Calculated properties

[harmonic transition-state theory on rev-vdW-DF2] surface step Ti(C₂H₅)Cl₃* + H* ⟶ TiCl₃* + C₂H₆* on Al₃Ti(110) terminated by Al (remark: this method missed its lab check on barriers): log10 of the site-normalized forward rate constant in s⁻¹ at unit coverages, 200 °C = 4.7, log10 of the site-normalized forward rate constant in s⁻¹ at unit coverages, 300 °C = 6.3, log10 of the site-normalized forward rate constant in s⁻¹ at unit coverages, 400 °C = 7.4, log10 of the backward rate constant in site⁻¹ s⁻¹ at 300 °C and unit coverages = 2.5
[B2GP-PLYP-D3(BJ)//ωB97X-D3(BJ)] the gas-phase dissociative electron attachment e⁻ + Zr(CH2Ph)Cl3 → ZrCl3 + CH2Ph⁻ (remark: not checked against measurements): thermochemical onset at 0 K = 2.03 eV
[ωB97M-V//ωB97X-D3(BJ)] gas-phase dissociation HfF4(CO)⁺ (in loosely held pieces) → HfF3(CO)⁺ + F (remark: not checked against measurements; DFT may falsely share the charge between the ion's pieces): dissociation energy at 0 K = 1.37 eV
[PBE0-D3(BJ)/SMD//B3LYP-D4 with no outer waters and a literature proton hydration energy] the aqueous half-reaction [MnO4]⁻ + e⁻ ⇌ [MnO4]²⁻ (remark: the same calculation in ωB97M-V/SMD missed its lab check; the method's mean absolute error on like measurements is 0.38 V): standard-state reduction potential referenced to SHE = 0.70 V
[binary-encounter-Bethe (BEB) theory on Hartree-Fock orbitals with an ωB97M-V threshold] gaseous NbH5, name: niobium pentahydride (remark: not checked against measurements; Hartree-Fock's electronic state may differ from DFT's): total electron-impact ionization cross section Q_ion(100 eV) = 7.01 Å², total electron-impact ionization cross section Q_ion(200 eV) = 5.36 Å², total electron-impact ionization cross section Q_ion(500 eV) = 3.06 Å², total electron-impact ionization cross section Q_ion(1000 eV) = 1.84 Å²
[LAK] SrRu2P2 (I4/mmm), r2SCAN structure: resistivity–mean free path product for transport along a, constant-λ approximation = 18.2 ×10⁻¹⁶ Ω m², (ρ₀λ)_c, constant mean free path = 25.7 ×10⁻¹⁶ Ω m², constant-mean-free-path ρλ (harmonic mean over the three principal axes) = 20.2 ×10⁻¹⁶ Ω m²
[LDA] wurtzite GaN with Lu on 16.7% of the cation sites, (0001) film at +1% biaxial strain, one quasi-random Ga40Lu8N48 cell (remark: not checked against measurements): a = 3.270 Å, lattice constant c = 5.149 Å
[ωB97M-V//ωB97X-D3(BJ)] gas-phase dissociative electron attachment e⁻ + ZnCl(hmds) → ZnCl + hmds⁻, hmds: bis(trimethylsilyl)amido (remark: not checked against measurements): thermochemical onset at 0 K = 1.33 eV
[ωB97M-V/SMD//B3LYP-D4] second intermediate in the aqueous cleavage of the Si-O bond of Si(OH)F2-OSiH3 (a cluster model of SiO2) by F⁻, 3 further explicit waters, etchant at 1 mol/L, associative path; at this point: adduct: Wiberg index of the scissile Si–O bond to the leaving group = 0.58, q_IAO(central Si) = 1.94 e, partial charge on the leaving oxygen from intrinsic atomic orbital analysis = -1.04 e
[HSE06 ΔSCF on r²SCAN+rVV10 geometries] α-cristobalite SiO2(101) with 4.9 single silanols per nm², surface O atom (bonded to H and Si, and to Hf of the adsorbate; level with the adsorbate-free surface's top heavy atom) beside the adsorbed product of the step O-Hf(NEtMe)3* + tBuOH → O-Hf(NEtMe)2(OtBu)* + HNEtMe (earlier: Hf(NEtMe)4 binds at O-H and loses NEtMe as HNEtMe), coverage 0.61 per nm² (remark: its lab check passed, but had no case like this; the product may have lower forms): O 1s BE (vs. E_vac of the adsorbate-free surface, one-point calibration to experiment) = 538.79 eV, O 1s relative binding energy (substrate line set to zero) = 0.83 eV
[r²SCAN+rVV10] F-adsorbed Al(100) (θ = 6.3 F/nm², initially adsorbate-free surface), cell area 1.27 nm² (remark: a rebuilt layer, which a real surface needn't reach; from a provisional projection): initial mean ICOHP of intact Al–Al backbonds, surface Al later bonded to 1 added F = -1.99 eV, mean ICOHP per intact Al–Al back bond in the modified surface, surface Al carrying 1 added F = -2.07 eV
[r²SCAN+rVV10] Co(0001) precovered with one monolayer of H in threefold fcc hollows, reaction SiMe3(NMe2) → C5H14NSi* + H* (by C-H scission; SiMe3(NMe2) = (dimethylamino)trimethylsilane), supercell area of 0.84 nm²: net Bader charge of the reacting Co atom at the TS = 0.29 e, net Bader charge of the reacting C atom at the TS = 0.46 e, net Bader charge of the reacting H atom at the TS = -0.08 e
[r²SCAN + a Boltzmann size-effect model] Heusler Rh₂CuSn, no grain boundaries, completely diffuse surface scattering, orientation average (remark: not checked against measurements; its bulk resistivity comes from a calculation that missed its lab check): 295 K resistivity of a 5 nm-thick film = 16.8 μΩ cm, 295 K resistivity of a 10 nm-thick film = 11.3 μΩ cm, 295 K resistivity of a 20 nm-thick film = 8.14 μΩ cm, 295 K resistivity of a 50 nm-thick film = 6.02 μΩ cm
[PBE0-D3(BJ)//ωB97X-D3(BJ)] Cl-atom loss on electron ionization of gaseous NiCl₂(AsH₃) (products: NiCl(AsH₃)⁺ + Cl + 2 e⁻) (remark: not checked against measurements): thermochemical onset at 0 K = 11.18 eV
[DD-r²SCAN] monoclinic indium gallium zinc oxide (P2/m), zinc-on-indium antisite (Zn(In)), cation-ordered model, 6-fold O-coordinated In site, mean neighbour distance 2.19 Å, spin moment 2 μB at charge +1 and 1 μB at charge 0 (remark: such values missed their lab check): effective vibrational energy ħΩ of the charge +1 state along the +1/0 configuration coordinate = 18 meV, reorganization energy in charge state 0, from the optimized geometry of charge state +1 = 1.45 eV, dimensionless Huang–Rhys coupling constant S for the defect relaxing in charge state 0 from its charge +1 geometry = 49, effective vibrational energy ħΩ of the charge 0 state along the +1/0 configuration coordinate = 26 meV, emission bandwidth at 0 K for electron capture by a center of charge +1 = 0.47 eV
[r²SCAN+rVV10//rev-vdW-DF2] reaction W(N(CH3)2)* + H* → W* + HN(CH3)2* on W(110) (remark: the same calculation in rev-vdW-DF2 missed its lab check; the saddle is only one stage's, and another may be higher; DFT didn't follow the whole path): reaction barrier referenced to the separately adsorbed reactants = 1.30 eV
[ωB97M-V//r²SCAN+rVV10] benzotriazole adsorbed on Si(100)-(2×1), with one OH and one H on each dimer, and every OH on the same side of the row, intact molecule, surface coverage 0.85 nm^-2 (remark: not checked against measurements): adsorption energy (negative if bound) = -0.91 eV
[rev-vdW-DF2//r²SCAN+rVV10] clean Cu(111), H2O adsorbed on a full inhibitor layer of trichloro(propyl)silane (bound by Si(nPr)Cl3 → SiC3H7Cl2* + Cl*; 2.0 per nm²), supercell area of 1.48 nm² (remark: r2SCAN+rVV10 missed its lab check on layers' densities and losses; includes a rearrangement of the surface): molecular adsorption energy, E(surface + molecule) − E(surface) − E(molecule) = -0.30 eV
[ωB97M-V/C-PCM//B3LYP-D4 with no outer waters and a literature proton hydration energy] aqueous equilibrium [Zr(OH)2(H2O)6]²⁺ + Cl⁻ + H⁺ ⇌ [ZrCl(OH)(H2O)6]²⁺ + H2O (remark: not checked against measurements, and ωB97M-V/SMD's mean absolute error on binding constants is 8.1 log units): log_10 K (25 °C) = 0.3
[r²SCAN] amorphous InGaZnO_x (In/Ga/Zn molar ratio 3/1/1), O atom (bonded to 4 In at 2.06 to 2.20 Å), pristine, quenched model 4 (remark: such values missed their lab check; a learned potential made the glass): ¹⁷O NMR quadrupolar coupling parameter C_Q = 1.29 MHz, η (EFG) = 0.83
[rev-vdW-DF2] clean Au(111), ordered monolayer of the thiol C7H8S (R-SH → RS* + ½ H2, R = benzyl), grafting density 3.43 molecules/nm², 1 per simulation cell (remark: this kind of calculation missed its lab check; without the metal adatoms that real thiolates bind; such tilts were far too large; without the herringbone reconstruction): inclination of the molecular tails to the surface normal = 50 °
[r²SCAN molecular dynamics] bare Si₀.₅Ge₀.₅(100)-p(2×2) with asymmetric dimers, one impact of a neutral 25 eV Ar atom, incident along the normal, aimed at a point 0.1 Å from the highest atom, which is Ge, on a line that passes 0.09 Å from Ge at the top and 1.84 Å from Ge 1.7 Å below the top, slab at 0 K, depths below the host's highest atom, negative above it (remark: one trajectory, not a mean): total kinetic energy of the slab atoms after 1.2 fs = 0.00 eV, total kinetic energy of the slab atoms after 7.1 fs = 0.00 eV, total kinetic energy of the slab atoms after 13.1 fs = 0.00 eV, total kinetic energy of the slab atoms after 19.2 fs = 0.11 eV, total kinetic energy of the slab atoms after 26.6 fs = 5.36 eV, total kinetic energy of the slab atoms after 31.3 fs = 16.47 eV
[LDA] vacancy-compensated Sr-doped Pca2₁ Hf₀.₅Zr₀.₅O₂, Sr on 3.12% of cation sites and vacancies on 1.56% of O sites, (111) film, εxx = εyy = -3%, single SQS cell (Zr₁₆Hf₁₅SrO₆₃) (remark: not checked against measurements): mean static relative permittivity at constant strain = 22.6, ε⊥ (static, normal to the film plane, fixed strain) = 24.1, mean electronic dielectric constant = 5.30, ε11^S (static, a = long axis) = 19.0, static dielectric constant along b at fixed strain = 22.7, ε33^S (static, polar axis c) = 26.2
[PBE0-D3(BJ)//ωB97X-D3(BJ)] PH₂⁻ formation by dissociative electron capture in gaseous PH₂(vinyl) with loss of a C₂H₃ radical (remark: not checked against measurements): thermochemical onset at 0 K = 2.22 eV
[CCSD(T)//ωB97X-D3(BJ)] gas-phase ion-pair formation e⁻ + AgCl(CNMe) → Ag(CNMe)⁺ + Cl⁻ + e⁻, CNMe: methyl isocyanide (remark: not checked against measurements): thermochemical onset at 0 K = 6.45 eV
[r²SCAN-D4//ωB97X-D3(BJ)] gas-phase dissociative electron attachment e⁻ + MoO2Cl(OiPr) → MoO2Cl + OiPr⁻ (remark: not checked against measurements): thermochemical onset at 0 K = 2.65 eV
[r²SCAN+rVV10] yttrium-doped tetragonal HfO₂ (space group P42/nmc) with Y on 6.25% of its cation sites and compensating vacancies on 1.56% of its O sites, in-plane lattice fixed to the polar phase's (111) plane at -1% biaxial strain, most stable orientation of this phase, one Hf₃₀Y₂O₆₃ special quasirandom structure (remark: not checked against measurements; the tetragonal cell is distorted, and is tetragonal only on average): mean electronic dielectric constant = 4.69
[rev-vdW-DF2] Cr_Mo in free-standing monolayer 2H-MoS₂ (remark: such values missed their lab check): acceptor ionization energy (−/0) = 1.86 eV, (−/0) acceptor level below the conduction band = -0.13 eV, vacuum-referenced (0/-1) charge transition level = -4.30 eV
[HSE06] an O vacancy near the interface of SiO2 on Si0.5Ge0.5(001) strained to Si, 2.7 Å into the amorphous SiO2 from interface 1, at a site bonded to 2 Si, Fermi level at the VBM of Si0.5Ge0.5, against O2 molecules (remark: one site in one model; not converged with the cell's size; not checked against measurements): defect formation energy E_f for q = +2 = 9.42 eV
[HSE06-D3(BJ)//r²SCAN+rVV10] a-Al₂O₃ with an OH site density of 7.2 sites/nm², reaction OH* + HCOOH → O2CH* + H2O, supercell area of 1.11 nm² (remark: r2SCAN+rVV10 missed its lab check on barriers; includes a surface proton's move; one patch of a glass that a learned potential made; the slab has a lower form): ETS − EIS, with the adsorbed state as initial state (IS) = 0.20 eV
[CCSD(T)//ωB97X-D3(BJ)] the gas-phase ion-pair formation e⁻ + TaOBr2 → TaBr2⁺ + O⁻ + e⁻ (remark: not checked against measurements): thermochemical onset at 0 K = 14.42 eV
[r²SCAN with half a core hole] amorphous InGaZnO_x (In/Ga/Zn molar ratio 2/1/1), O atom (neighbours Zn at 1.95 Å (which has 4 O), In at 2.22 Å (5 O), In at 2.22 Å (6 O), Zn at 2.34 Å (5 O)), defect-free, melt-quenched sample 4, broadened by 1 eV, energy scale aligned to the experimental peak of ZnO (remark: such values missed their lab check; a learned potential made the glass): O K-edge absorption threshold (taken at a cross-section of 0.25 Mb) = 531.45 eV, center of gravity of the O K-edge absorption from 528 to 548 eV = 537.86 eV, O K-edge XAS peak position (1st of 2 peaks) = 533.5 eV, E_peak (O K-edge XAS, 2nd of 2 peaks) = 537.7 eV